[PBEsol] Cs2TlInCl6 (Fm-3m), 1 + 1 superlattice: theoretical energy gap = 2.41 eV
[HSE06] Sn2Ge2SSe3 (No. 6), 2 + 2 superlattice: theoretical energy gap = 0.95 eV
[HSE06] MoS2, sheet, two layers, turned 180°, S over Mo: theoretical energy gap = 1.82 eV
[GW (G0W0 from LDA)] Sn2STe (Pm): theoretical energy gap = 0.52 eV
[WC] TiSnS4 (No. 156): theoretical energy gap = 0.33 eV
[rSCAN] MnP-type PdGe (No. 62): theoretical energy gap = 0.00 eV
[PBEsol] CdMgZn2S4 (No. 156): theoretical energy gap = 1.60 eV
[HSE06] SiSn (P-6m2): theoretical energy gap = 0.69 eV